Computed values

| formula | functional | band offset CBM(second layer) − CBM(first layer) [eV] | band offset VBM(first layer) − VBM(second layer) [eV] | theoretical band gap of the first layer [eV] | theoretical band gap of the second layer [eV] |
|---|---|---|---|---|---|
| In₀.₂₅Al₀.₇₅P/Al₀.₃₁₂₅Ga₀.₆₈₇₅As₀.₈₁₂₅Sb₀.₁₈₇₅ on a (001) GaAs substrate | HSE06 + SOC | 0.395 | -1.00 | 2.05 | 1.44 |
| Ge/Si₀.₃₇₅Ge₀.₅₆₂₅Sn₀.₀₆₂₅ on a (001) Ge substrate | HSE06 + SOC | -0.114 | 0.174 | 0.716 | 0.775 |